Calculated properties

According to HSE06 hybrid DFT, an interstitial H atom near the interface of a GeO₂ layer on Ge(111) (1.2 Å from interface 1 in a-GeO₂, bonded to 1 O for q = +1 and to 1 O for q = -1) (remark: one site in one model; a metastable level; the H stays a proton, with its electrons on the stack's own atoms; this method missed its lab check) has an Et − Ev (0/-1), a-GeO₂ of 3.77 eV and an energy from the 0/-1 transition level up to the amorphous GeO₂ CBM of 1.42 eV.